Calculated properties

* hydroxylated monoclinic HfO2(001), with 7.6 bridging OH per nm², Hf atom (in Cl2Hf; bonded to 2 Cl, and to 3 O of the surface) of the adsorbed product of the step O-H* + O-HfCl3* → (O)2HfCl2* + HCl (earlier: HfCl4 binds at O-H and loses Cl as HCl), coverage 0.95 per nm²: PBEsol ΔSCF on r²SCAN+rVV10 geometries (remark: its lab check passed, but had no case like this; the product may have lower forms; less sure for a transition metal in a compound) Hf 4f7/2 BE shift from the substrate signal 0.25 eV